compound	space group	system	method	remark	energy relative to the ordered P3̄m1 structure [meV per atom]
HfNbAlC	P6̄m2	P6̄m2 configuration, 33% heteroatomic pairs	RPBE	doubtful: it includes the strain energy of another functional's geometry	-19.45
Ti₂CN	P3m1	-	DFT-PBEsol	doubtful: it includes the strain energy of another functional's geometry	-10.81
WMo₂N₃	P6₃/mmc	-	DFT-r2SCAN	doubtful: it includes the strain energy of another functional's geometry	-0.302
CaMgCl4	P2/m	-	DFT-HSE06	doubtful: it includes the strain energy of another functional's geometry	-16.77
Zr₄Al₂CO	P3̄1m	-	optB88-vdW	doubtful: it includes the strain energy of another functional's geometry	-40.34
YInN₂	P3m1	-	DFT-HSE06	doubtful: it includes the strain energy of another functional's geometry	-10.31
Mg₂ZnO₃	P6̄m2	-	rigid-ion Morse (force field)	-	0.841